Within TASK, interstitially incorporated H close to where an amorphous SiO<sub>2</sub> film meets a single layer of MoS<sub>2</sub> (site 0.4 Å deep in the MoS<sub>2</sub> monolayer from interface 2, bound to 1 O (charge +1) or to 1 S (charge -1)) (remark: one site in one model; includes a wider rearrangement of the stack; the same calculation in HSE06 missed its lab check) is found to have an effective correlation energy U_eff at charge state 0 of 0.05 eV. interstitial oxygen close to the interface of m-HfO<sub>2</sub>(001) with amorphous SiO<sub>2</sub> (distance to interface 1 = 5.5 Å, in a-SiO<sub>2</sub>, CN(O) = 1 at q = +2, CN(Si) = 2 at q = -2) was studied in DFT (r2SCAN) (remark: one site in one model; includes a wider rearrangement of the stack; the defect moves or rebonds away from this site; its depth differs with its charge; the same calculation in HSE06 missed its lab check), where its effective correlation energy U_eff at charge state +1 equals -0.69 eV and its effective correlation energy U_eff at charge state 0 equals 1.43 eV. an O vacancy near the interface of amorphous Al<sub>2</sub>O<sub>3</sub> on the (001) surface of bixbyite In<sub>2</sub>O<sub>3</sub> (3-coordinated site (all Al) in amorphous Al<sub>2</sub>O<sub>3</sub>, 4.1 Å away from interface 2) was studied in hybrid DFT (HSE06) (remark: one site in one model; a nearby site is lower; a lower state of another sort isn't counted; not converged with the cell's size; a lower structure may be missing; this method missed its lab check), where its effective correlation energy U_eff at charge state +1 equals -0.93 eV. Within HISS, a single silicon vacancy near the boundary between SiO<sub>2</sub> and (110) Si<sub>0.75</sub>Ge<sub>0.25</sub> epitaxially strained to Si (2.9 angstroms inside the Si<sub>0.75</sub>Ge<sub>0.25</sub> from interface 1, at a site with 2 Ge and 2 Si bonds) (remark: one site in one model; includes a wider rearrangement of the stack; the carrier is trapped on other atoms nearby; its rebonding leaves an atom further out short of a bond; not converged with the cell's size; the same calculation in HSE06 missed its lab check) is found to have an effective correlation energy U_eff at charge state 0 of 0.93 eV and an effective correlation energy U_eff at charge state -1 of 0.16 eV.